Computed values

intermetallic MnCo3 [No. 221] by PBE (remark: doubtful) => mean density of states in a window of roughly ±0.2 eV centred on EF 2.047 states/eV per atom, mean magnitude of the group velocity on the Fermi surface 2.070 10⁵ m/s
NbV2Si6 (niobium vanadium silicide) [No. 12] by PBE => mean density of states in a window of roughly ±0.2 eV centred on EF 0.391 states/eV per atom
CaTaO3 (calcium tantalum oxide) [No. 221] by WC => mean density of states in a window of roughly ±0.2 eV centred on EF 0.228 states/eV per atom
HfZrSi2 (hafnium zirconium silicide) [No. 26] by PBE => mean density of states in a window of roughly ±0.2 eV centred on EF 0.253 states/eV per atom
intermetallic Ru3Rh [No. 25] by r²SCAN => mean density of states in a window of roughly ±0.2 eV centred on EF 0.865 states/eV per atom, mean magnitude of the group velocity on the Fermi surface 5.228 10⁵ m/s
NbRuSi (niobium ruthenium silicide) [No. 216], constrained to the VRuSi lattice by PBE => mean density of states in a window of roughly ±0.2 eV centred on EF 1.086 states/eV per atom, mean magnitude of the group velocity on the Fermi surface 3.507 10⁵ m/s
TaNbCN [Pmm2] by PBE => mean density of states in a window of roughly ±0.2 eV centred on EF 0.549 states/eV per atom, mean magnitude of the group velocity on the Fermi surface 3.595 10⁵ m/s
MnB2VO6 [No. 148] by LDA+U => mean density of states in a window of roughly ±0.2 eV centred on EF 0.330 states/eV per atom, degree of spin polarisation around EF 100 %, maximum spin magnetic moment on a single atom 4.206 μB
intermetallic MgAg6 [No. 139], +1% [100] uniaxial strain by vdW-DF-cx => mean density of states in a window of roughly ±0.2 eV centred on EF 0.281 states/eV per atom, elastic strain energy 0.067 meV atom⁻¹, tension-positive uniaxial stress 0.218 GPa
BC8 Sn by LDA => mean density of states in a window of roughly ±0.2 eV centred on EF 0.286 states/eV per atom
YAuAs2 [P4/nmm] by LDA => mean density of states in a window of roughly ±0.2 eV centred on EF 0.328 states/eV per atom
BaHfFe2Si2 (barium hafnium iron silicide) [No. 99], (100) biaxial strain, ε = +0.8% by PBE => mean density of states in a window of roughly ±0.2 eV centred on EF 0.780 states/eV per atom, elastic strain energy 0.993 meV atom⁻¹, ⟨σ∥⟩ (tension positive) 0.994 GPa